First-principles data

Calculations on Zn6S3SeTe2 in P3m1 (ε_biax = -0.8% in the (0001) plane) with HSE06@PBE yield a calculated lowest direct band-gap energy E_dir of 1.189 eV. Calculations on CdSnP2 in R3m (uniaxial strain ε = -0.8% along [1-100]) with GGA-PBEsol yield a density of states N(E) averaged over approximately E_F ± 0.2 eV of 0.136 states/eV per atom, an elastic strain energy of 0.278 meV per atom and a σ (uniaxial, tension positive) of -0.388 GPa. Calculations on W2Mo in Fmmm (uniaxial strain ε = +1.5% along [010]) with r²SCAN yield a calculated bandgap energy of 0.0 eV. Calculations on ScGe2SbSe5 in P3m1 with LDA yield a calculated lowest direct band-gap energy E_dir of 0.631 eV. With GGA-PBE, we obtain for LaBi2 in Cmce a length of lattice vector a of 6.588 Å, a unit cell dimension b of 6.494 Å, a c-axis lattice parameter of 18.84 Å, a density ρ of 9.176 g/cc and a mean NN distance of 3.210 Å. With r²SCAN, we obtain for BaAl4 in I4/mmm (ε_biax = +1.5% in the (001) plane) a density of states N(E) averaged over approximately E_F ± 0.2 eV of 0.249 states/eV per atom, an elastic strain energy of 3.401 meV per atom and an average of the two in-plane principal stresses (tension taken as positive) of 1.552 GPa. With GGA-PBEsol, we obtain for Fe2CoMn in P2/m a heat of formation of 0.1 eV atom⁻¹. Calculations on NaSr2MnAs3 in Cm with GGA-PBE yield a mean atomic volume of 26 Å3/atom. Calculations on spinel CoFe2O4 in Fd-3m with GGA-PBEsol (remark: doubtful: the run may have ended in a false, metastable or unconverged electronic or spin state) yield a mean atomic volume of 9 Å3/atom. With LDA, we obtain for VMn3O8 in R-3m (uniaxial strain ε = +2.25% along [11-20]) (remark: doubtful: the average over energy may be far from the value at the Fermi level itself, and can even change the other way) a spin polarization P close to the Fermi level of 11.10 %. Calculations on FeOF in Pmn21 (ε_biax = -3.6% in the (001) plane) with r²SCAN yield a net spin moment of 0.0 μB/atom. Calculations on SiC in P63/mmc with GGA-PBE yield a density of states N(E) averaged over approximately E_F ± 0.2 eV of 0.115 states/eV per atom and an E − E(P3m1) of 327.4 meV per atom. Calculations on SnGe2WO8 in Cmm2 with GGA-PBEsol yield a length of lattice vector a of 6.465 Å, a unit cell dimension b of 6.466 Å, a c-axis lattice parameter of 6.219 Å, a density ρ of 7.355 g/cc and a mean NN distance of 1.955 Å. With PBE0, we obtain for tausonite (SrTiO3) (under 6 GPa) a calculated lowest direct band-gap energy E_dir of 4.497 eV. As measured, SrTiO3 (cubic perovskite, Pm-3m) at ambient pressure has a smallest direct gap of 3.75 eV (Γ-Γ). Calculations on IrCoAl2 in P4/mmm with LDA yield a density of states N(E) averaged over approximately E_F ± 0.2 eV of 0.370 states/eV per atom, an average v_F of 3.495 10⁵ m/s and a maximum local spin moment of 0.000 Bohr magnetons. With SevenNet-l3i5 (machine-learned potential), we obtain for Cr2HfCN2 in I4/mmm (remark: not the ground state) a mean atomic volume of 10 Å3/atom. With GGA-PBEsol, we obtain for Ta2InSnS4 in P-6m2 (-1.5% uniaxial strain along [0001]) a mean atomic volume of 20 Å3/atom. Calculations on ReMoO6 in P4212 (cell parameters taken from WMoO6) with GGA-PBE yield a calculated bandgap energy of 0.0 eV. Calculations on rutile TiO2 in P42/mnm with rigid-ion Morse (force field) yield a modulus of rigidity (Hill average) of 131.7 GPa, a Young's modulus E in the Hill approximation of 331.0 GPa, an elastic stiffness coefficient c11 of 348.0 GPa, an elastic stiffness coefficient c12 of 160.3 GPa, an elastic stiffness coefficient c13 of 144.8 GPa and an elastic stiffness coefficient c33 of 456.7 GPa. In experiments on it, the shear modulus is 111 GPa (rutile), the Young's modulus is 273 GPa (density 4200 kg/m3, read from graph), the C11 is 266 GPa (rutile, single crystal), the C12 is 176 GPa (rutile, single crystal, 293 K), the C13 is 149.57 GPa (rutile, single crystal, 298 K) and the C33 is 484 GPa (rutile, single crystal, 298 K, adiabatic). With GGA-PBEsol, we obtain for Ti4BNS2 in P-3m1 a heat of formation of -1.5 eV atom⁻¹. Calculations on ordered Ba0.5Sr0.5ZnOS in Amm2 (-2.25% biaxial (001) strain at constant perpendicular cell length) with GGA-PBEsol yield a directional harmonic mean hole mass ⟨1/m_h*⟩⁻¹ of 0.625 mₑ and an average of the two in-plane principal stresses (tension taken as positive) of -4.361 GPa. Calculations on Zr6BSn2 in P-62m with PET-OMat-S (machine-learned potential) yield a frequency of the lowest Γ-point optical mode (negative values denote imaginary frequencies) of 95.05 1/cm. Calculations on SrAl2ZrO6 in P4/mmm (under 2 GPa) with rigid-ion Morse (force field) yield a mean atomic volume of 10 Å3/atom. Calculations on Cd2VAsO7 in C2/m (applied [100]–[010] shear of +3.6%) with LDA (remark: doubtful: the k-points may have missed a band edge, or a crossing of bands) yield a directional harmonic mean hole mass ⟨1/m_h*⟩⁻¹ of 1.867 mₑ. Calculations on cubic perovskite BaNbO3 in Pm-3m with GGA-PBEsol yield a K_0 of 187 GPa. Calculations on a sheet of Ga2Se2Te with HSE (remark: doubtful: this k-mesh is coarse for a metal) yield an electron work function of 5.0 eV. With PET-MAD-S 1.6 (machine-learned potential), we obtain for Sc3Ru2 in P63/m an elastic stiffness coefficient c44 of 28.44 GPa, a ν (Hill average) of 0.370, a v_L (polycrystal) of 5.007 km s⁻¹, a transverse sound velocity v_t of the polycrystalline aggregate of 2.274 km s⁻¹ and a Debye temperature from elastic constants of 282.1 K. Calculations on Ga4TeSe2S in R3m with PET-OMat-S+D3(BJ) (machine-learned potential) yield a frequency of the lowest Γ-point optical mode (negative values denote imaginary frequencies) of 20.82 1/cm. Calculations on a sheet of InSe (+1% uniaxial strain along a shortest lattice vector) with HSE yield an electron affinity χ of 3.4 eV. With WC, we obtain for Au3AgCuIn in P-6m2 (under 2.5 GPa) a density of states N(E) averaged over approximately E_F ± 0.2 eV of 0.284 states/eV per atom. Calculations on Ag11CuSn4 in Pmm2 (ε_biax = -1.2% in the (001) plane) with GGA-PBE yield a distance from Sn to its farthest first-shell neighbor of 3.113 Å and an out-of-plane strain ε_⊥ for the (001) orientation of 1.301 %. With GFN1-xTB (tight binding), we obtain for In2Ga2N3As in P3m1 (remark: doubtful: it relaxed to a cell whose proportions differ from the given one's by over 8%; without LO-TO splitting) a highest Γ-point phonon frequency of 449 1/cm.